Computed values

## third transition state in the aqueous cleavage of the B-O bond of B(OH)2-OB(OH)2 (a cluster model of B2O3) by water, 3 further explicit waters, in pure water, associative path; at this point: H transfer
ωB97M-V/SMD//B3LYP-D4 results
Wiberg bond index of the B–O bond to the leaving group: 0.55
IAO-derived charge of the boron center: 0.91 e
IAO charge on the leaving O: -0.67 e

## first intermediate in the aqueous cleavage of the B-O bond of B(OH)2-OSi(OH)3 (a cluster model of borosilicate glass) by water (helped by H2PO4⁻), 3 further explicit waters, etchant at 1 mol/L, associative path; at this point: adduct
ωB97M-V/SMD//B3LYP-D4 results
Wiberg bond index of the B–O bond to the leaving group: 0.81
IAO-derived charge of the boron center: 0.90 e
IAO charge on the leaving O: -0.92 e

## first intermediate in the aqueous cleavage of the B-O bond of B(OH)2-OSi(OH)3 (a cluster model of borosilicate glass) by HCl, 3 further explicit waters, etchant at 1 mol/L, its parts already together, associative path; at this point: adduct
ωB97M-V/SMD//B3LYP-D4 results
Wiberg bond index of the B–O bond to the leaving group: 0.82
IAO-derived charge of the boron center: 0.76 e
IAO charge on the leaving O: -0.89 e
Wiberg bond index of the newly formed B–Cl bond: 0.75

## first intermediate in the aqueous cleavage of the B-O bond of B(OH)2-OSi(OH)3 (a cluster model of borosilicate glass) by two HF, 3 further explicit waters, etchant at 1 mol/L, its parts already together, associative path; at this point: adduct
ωB97M-V/SMD//B3LYP-D4 results
Wiberg bond index of the B–O bond to the leaving group: 0.80
IAO-derived charge of the boron center: 0.95 e
IAO charge on the leaving O: -0.90 e
Wiberg bond index of the newly formed B–F bond: 0.70

## first transition state in the aqueous cleavage of the B-O bond of B(OH)2-OSi(OH)3 (a cluster model of borosilicate glass) by water (helped by H2PO4⁻), 3 further explicit waters, etchant at 1 mol/L, associative path; at this point: B-O forms
ωB97M-V/SMD//B3LYP-D4 results
Wiberg bond index of the B–O bond to the leaving group: 0.91
IAO-derived charge of the boron center: 0.93 e
IAO charge on the leaving O: -0.88 e
Wiberg bond order (WBO) of the forming boron–oxygen bond: 0.29

## first transition state in the aqueous cleavage of the B-O bond of B(OH)2-OSi(OH)3 (a cluster model of borosilicate glass) by H2F3⁻, 3 further explicit waters, etchant at 1 mol/L, associative path; at this point: B-F forms and H transfer
ωB97M-V/SMD//B3LYP-D4 results
Wiberg bond index of the B–O bond to the leaving group: 0.89
IAO-derived charge of the boron center: 0.93 e
IAO charge on the leaving O: -0.88 e
Wiberg bond order (WBO) of the forming boron–fluorine bond: 0.26

## third transition state in the aqueous cleavage of the B-O bond of B(OH)2-OSi(OH)3 (a cluster model of borosilicate glass) by acid hydrolysis with H3O⁺, 1 further explicit water, etchant at 1 mol/L, associative path; at this point: B-O breaks and H transfer
ωB97M-V/SMD//B3LYP-D4 results
Wiberg bond index of the B–O bond to the leaving group: 0.37
IAO-derived charge of the boron center: 0.95 e
IAO charge on the leaving O: -0.77 e

## first transition state in the aqueous cleavage of the B-O bond of B(OH)2-OSi(OH)3 (a cluster model of borosilicate glass) by water, 3 further explicit waters, in pure water, associative path; at this point: B-O forms
ωB97M-V/SMD//B3LYP-D4 results
Wiberg bond index of the B–O bond to the leaving group: 0.90
IAO-derived charge of the boron center: 0.93 e
IAO charge on the leaving O: -0.88 e
Wiberg bond order (WBO) of the forming boron–oxygen bond: 0.28

## first intermediate in the aqueous cleavage of the B-O bond of B(OH)2-OB(OH)2 (a cluster model of B2O3) by HF with H3O⁺, 3 further explicit waters, etchant at 1 mol/L, its parts already together, associative path; at this point: adduct
ωB97M-V/SMD//B3LYP-D4 results
Wiberg bond index of the B–O bond to the leaving group: 0.79
IAO-derived charge of the boron center: 0.99 e
IAO charge on the leaving O: -0.74 e
Wiberg bond index of the newly formed B–F bond: 0.74

## the second transition state in the aqueous cleavage of the B-O bond of B(OH)2-OPO(OH)2 (a cluster model of borophosphosilicate glass) by water (helped by H3PO4), 3 further explicit waters, etchant at 1 mol/L, associative path; at this point: H transfer
ωB97M-V/SMD//B3LYP-D4 results
Wiberg bond index of the B–O bond to the leaving group: 0.71
IAO-derived charge of the boron center: 0.91 e
IAO charge on the leaving O: -0.87 e

## first transition state in the aqueous cleavage of the B-O bond of B(OH)2-OSi(OH)3 (a cluster model of borosilicate glass) by NH2OH (by its O), 3 further explicit waters, etchant at 1 mol/L, associative path; at this point: B-O forms
ωB97M-V/SMD//B3LYP-D4 results
Wiberg bond index of the B–O bond to the leaving group: 0.90
IAO-derived charge of the boron center: 0.90 e
IAO charge on the leaving O: -0.89 e
Wiberg bond order (WBO) of the forming boron–oxygen bond: 0.22

## first transition state in the aqueous cleavage of the B-O bond of [B(OH)2F-OSiH3]⁻ (a cluster model of borosilicate glass) by acid hydrolysis with H3O⁺, 3 further explicit waters, etchant at 1 mol/L, dissociative path; at this point: B-O breaks
ωB97M-V/SMD//B3LYP-D4 results
Wiberg bond index of the B–O bond to the leaving group: 0.28
IAO-derived charge of the boron center: 0.99 e
IAO charge on the leaving O: -0.83 e

## second transition state in the aqueous cleavage of the B-O bond of B(OH)2-OSi(OH)3 (a cluster model of borosilicate glass) by HO2⁻ (keeping its O-O bond), 3 further explicit waters, etchant at 1 mol/L, associative path; at this point: B-O breaks
ωB97M-V/SMD//B3LYP-D4 results
Wiberg bond index of the B–O bond to the leaving group: 0.24
IAO-derived charge of the boron center: 0.90 e
IAO charge on the leaving O: -1.00 e

## the second intermediate in the aqueous cleavage of the B-O bond of B(OH)2-OB(OH)2 (a cluster model of B2O3) by HF with H3O⁺, 3 further explicit waters, etchant at 1 mol/L, its parts already together, associative path; at this point: adduct
ωB97M-V/SMD//B3LYP-D4 results
Wiberg bond index of the B–O bond to the leaving group: 0.57
IAO-derived charge of the boron center: 0.97 e
IAO charge on the leaving O: -0.64 e
Wiberg bond index of the newly formed B–F bond: 0.72

## the second transition state in the aqueous cleavage of the B-O bond of B(OH)F-OSi(OH)3 (a cluster model of borosilicate glass) by water, 3 further explicit waters, in pure water, associative path; at this point: H transfer
ωB97M-V/SMD//B3LYP-D4 results
Wiberg bond index of the B–O bond to the leaving group: 0.80
IAO-derived charge of the boron center: 0.97 e
IAO charge on the leaving O: -0.91 e

## second intermediate in the aqueous cleavage of the B-O bond of B(OH)2-OSi(OH)3 (a cluster model of borosilicate glass) by NH2OH (by its O), 3 further explicit waters, etchant at 1 mol/L, associative path; at this point: adduct
ωB97M-V/SMD//B3LYP-D4 results
Wiberg bond index of the B–O bond to the leaving group: 0.51
IAO-derived charge of the boron center: 0.89 e
IAO charge on the leaving O: -0.79 e